crystal  symmetry  case  functional  remark  B0 [GPa]
Al₂MgSiZn  I4mm  -  PET-OMAD-S (machine-learned potential)  -  68
CoFePdV  Pmmm  -  r²SCAN  doubtful  163
Au3Pd  I4/mmm  -  HSE06  -  153
Br₄C₄S₃  P1̄  at the lattice parameters of C₄Cl₄S₃  PET-MAD-S 1.6+D3(BJ) (machine-learned potential)  -  19
CrMn₅Ti₆  Cmmm  -  PBEsol  -  171
AgMn₂Ta₃  P4/mmm  -  PBEsol  -  211
F₆LiRbRh  P312  -  SevenNet-0 (machine-learned potential)  -  26
BFe₅Si₂  I4/mcm  -  r²SCAN  -  191